First-principles data

| compound | case | theory | remark | HOMO level of the slab before the etch step (E_vac = 0) [eV] | vacuum-aligned LUMO level of the starting slab [eV] | outward dipole moment of the cell at the TS relative to the unreacted surface [e Å] |
|---|---|---|---|---|---|---|
| amorphous SiO2 surface bearing 4.1 OH per square nanometer | etch step (*O)3SiCl + HCl(g) + H2O(g) → (*O)2SiCl2 + *OH + H2O(g) (HCl breaking the Si-O back bond, with H2O as the proton's relay), initial d(Si-O) = 1.60, 1.62, 1.64 Å and d(Si-Cl) = 2.04 Å at the reacting Si, 1.64 Å bond broken, cell area 1.45 nm² | r²SCAN+rVV10 | one patch of a glass that a learned potential made; one site of one small amorphous model; the reference surface relaxed to a lower form; the surface is metastable, as it has a lower form | -8.24 | -2.04 | -0.39 |